First-principles data

A Cl atom (in Cl2Ga; bonded to Ga) of reacted GaCl3 (split into Cl2Ga (on Co and Si) and Cl (on Co and Si)) on adsorbate-free (111) surface of CoSi$_2$ with Si/Co/Si as its top three atomic layers (adsorbed at an areal density of 0.91/nm²) was studied in r²SCAN+rVV10 (remark: other products may be lower), where its Cl–Ga bond length equals 2.11 Å and its height above the topmost non-hydrogen atom of the adsorbate-free surface equals 3.6 Å.